Q: What does r2SCAN ΔSCF on r2SCAN+rVV10 geometries give for a surface Co atom (bonded to 7 Si, and to Cl of the adsorbate; 0.5 Å below the adsorbate-free surface's top heavy atom) beside reacted GeCl4 (split into Cl3Ge (on Co and Si) and Cl (on Co and Si)) on clean Si-Co-Si trilayer-terminated CoSi2(111) (surface coverage 0.91 nm⁻²) (remark: its lab check passed, but had no case like this; its calibration, in a metal, may not carry over; other products may be lower)?
A: The core-level Co 2p3/2 binding energy (from the Fermi level, calibrated to one measured line) is 778.31 eV.

Q: What does PBEsol ΔSCF on r2SCAN+rVV10 geometries give for a surface Co atom (bonded to H and 9 Co, and to S of the adsorbate; 0.1 Å above the adsorbate-free surface's top heavy atom) beside the adsorbed product of the step EtSH → SEt* + H* (EtSH dissociates at a bond to H) on bare Co(0001) (coverage 1.19 per nm²) (remark: its lab check passed, but had no case like this; its calibration, in a metal, may not carry over; the product may have lower forms; about the mean of a spin-split line)?
A: The core-level Co 2p3/2 binding energy (from the Fermi level, calibrated to one measured line) is 778.24 eV.